DFT results

Task: estimate the r2SCAN result for a neutral V_O center in α-gallium oxide (R-3c) (40-atom cell).
Answer: mean outward shift of the defect site's first shell of neighbours -0.089 Å and largest shift of a host atom 0.302 Å

Q: What does PBEsol give for the (001) face of monoclinic HfZrO4 (HZO) (P2_1/c) (5.4 Å film)?
A: The ionization energy is 6.75 eV.

Task: estimate the PET-MAD-S 1.6 (machine-learned potential) result for the (11-20) surface of CdZnSe2 (P3m1) (8.3 Å film).
Answer: surface energy 0.31 J/m2

Q: What does PET-MAD-S 1.6 (machine-learned potential) give for a neutral F_i center in orthorhombic NbMoS4 (Pmma) (24-atom cell, from the pure elements) (remark: doubtful: it includes the strain energy of another functional's geometry)?
A: The defect formation energy is -0.29 eV.

Q: What does r²SCAN+rVV10 give for a neutral V_Pb center in tetragonal PbF4 (lead tetrafluoride) (I4/mmm) (25-atom cell, Pb-rich) (remark: doubtful: it includes the strain energy of another functional's geometry)?
A: The defect formation energy is 13.00 eV.

Q: What does r2SCAN give for a 2D slab of Ga2SeS (remark: doubtful)?
A: The ionization energy is 6.14 eV.

Q: What does HSE06@PBE give for a 2D slab of rhombohedral Zn2PI (R3m) (2 layers)?
A: The calculated band gap is 1.99 eV.

Task: estimate the PBEsol result for a 2D slab of In2TeS (remark: doubtful).
Answer: ionization energy 5.07 eV

Task: estimate the PBEsol result for monoclinic RbNa3Li4O4 (Pm).
Answer: energy of formation -1.46 eV/atom

Q: What does PBE give for the (100) surface of SrCu2O3 (Pmmn) (8.0 Å film)?
A: The work function is 4.23 eV.

Q: What does r²SCAN+D4 give for the (001) face of monoclinic AgP2 (silver diphosphide) (P2_1/c) (18.1 Å film)?
A: The ionization energy is 5.26 eV.

Task: estimate the r2SCAN result for a neutral Ti-on-Cd antisite in CdMnTi2O6 (Pc) (40-atom cell) (remark: not the ground state).
Answer: net spin moment of the cell 21.92 μB and largest spin moment on one atom 4.120 μB

Task: estimate the PBE result for the (100) face of tetragonal Cd3F2Br4 (I4/mmm) (16.2 Å film).
Answer: ionization energy 7.15 eV

Task: estimate the PBEsol result for the (110) face of tetragonal Co2Ag (I4/mmm) (7.5 Å film).
Answer: surface energy 1.86 J/m2

Q: What does r²SCAN+rVV10 give for a neutral S-on-Mo antisite in 2H-MoS2 (P63/mmc) (under +1% of biaxial strain in the (0001) plane, 24-atom cell, Mo-rich) (remark: doubtful: it includes the strain energy of another functional's geometry)?
A: The defect formation energy is 7.84 eV.

Q: What does r²SCAN+SOC give for a 2D slab of ZrTiTeSe3?
A: The density of states within about 0.4 eV of the Fermi level is 0.208 states/eV per atom.

Q: What does PBE give for monoclinic HfAl3 (hafnium trialuminide) (C2/m)?
A: The density of states within about 0.4 eV of the Fermi level is 0.264 states/eV per atom.

Q: What does PBEsol give for monoclinic Hf3Zr2N5 (C2/m)?
A: The lattice constant a is 5.529 Å, the lattice constant b is 3.198 Å and the lattice constant c is 13.21 Å.

Q: What does PBE+D3(BJ) give for a 2D slab of trigonal Al2PbGeI2 (P3m1) (2 layers) (remark: doubtful)?
A: The cleavage energy is 0.36 J/m2.

Task: estimate the SevenNet-0 (machine-learned potential) result for InBi2GaO6 (R3).
Answer: bulk modulus 95 GPa

Task: estimate the r2SCAN result for a Hg_Cu center in delafossite copper aluminum oxide (R-3m) (1 in 7).
Answer: lattice constant a 2.852 Å, lattice constant c 17.40 Å, mean distance from the doped site to its 2 nearest neighbours 2.206 Å and change in volume per atom 3.127 %

Q: What does PBEsol give for the (001) face of rock-salt cesium chloride (Fm-3m) (6.9 Å film)?
A: The electron affinity is 1.05 eV.

Task: estimate the mBJ result for tetragonal Hf2GeSiO8 (I-4).
Answer: mean electron mass 1.49 m_e

Q: What does PBEsol give for the (001) face of beta-antimony tetroxide (C2/c) (3.9 Å film)?
A: The surface energy is 0.94 J/m2.

Q: What does SevenNet-0 (machine-learned potential) give for Hf4ZrAl3 (P-6m2)?
A: The bulk modulus is 110 GPa.

Q: What does PBEsol give for a (110) slab of ZrSiO4 (zirconium silicate) (about 9 Å thick)?
A: The calculated smallest direct gap is 4.418 eV.

Task: estimate the PBE result for an As_P center (next to 3 Ta and 3 W) in trigonal TaWMoP3 (P3m1) (1 in 12).
Answer: substitution energy 1.02 eV

Task: estimate the LDA result for the (010) face of monoclinic Rb2Cs2Se3S3 (Cm) (15.9 Å film) (remark: doubtful: it includes the strain energy of another functional's geometry).
Answer: surface energy 0.29 J/m2

Task: estimate the MACE-MPA-0 (machine-learned potential) result for Fe2SbAsS2 (Pc).
Answer: lowest optical phonon at the zone centre (negative if imaginary) 108.7 cm⁻¹

Q: What does HSE06@PBE give for the (110) face of CsCl-type cesium iodide (Pm-3m) (13.2 Å film)?
A: The ionization energy is 5.61 eV.
In the lab, CsI (Pm-3m) shows an ionisation energy of 6.4 eV (photoemission threshold).

Q: What does PBEsol give for the (010) surface of CoPt2Ni2 (Imm2) (3.6 Å film)?
A: The work function is 5.08 eV.

Task: estimate the PBEsol result for a (001) slab of Co2Pd (about 12 Å thick ({110} on the underlying cubic axes)).
Answer: work function 4.34 eV